Be-Ta compound BeTa [Cmcm, no. 63] by SCAN => volume 12.8 Å³/atom
Zr3S5Te [P3m1, no. 156], +3% axial strain along [11-20] at fixed cross-section by rVV10 => density of states within about 0.2 eV of the Fermi level 0.247 states/eV per atom, energy relative to the unstrained cell 7.173 meV/atom, uniaxial stress, positive in tension 3.177 GPa
rubidium lithium chloride RbLiCl2 [P4/nmm, no. 129] by PBEsol+D3(BJ) (remark: doubtful) => hole mass (harmonic mean over directions) 1.059 m_e
indium gallium aluminum phosphide InGa3Al2P6 [P3m1, no. 156] by WC => mean electron mass 0.17 m_e
yttrium cobalt boride YCo3B2 [P6/mmm, no. 191], P = 15 GPa by LAK => density of states within about 0.2 eV of the Fermi level 0.475 states/eV per atom
Cu-Al compound Cu2Al7 [P-31m, no. 162] by r²SCAN (remark: doubtful) => phonon-limited resistivity at 300 K 5.3 μΩ cm
Sn3TeSe5 [R3, no. 146], +1.5% (0001) biaxial strain by r2SCAN+rVV10 => strain normal to the (0001) plane -1.603 %
molybdenum manganese iridium germanide MoMnIrGe [Imm2, no. 44] by r2SCAN+rVV10 (remark: doubtful) => net moment 0.52 μB/atom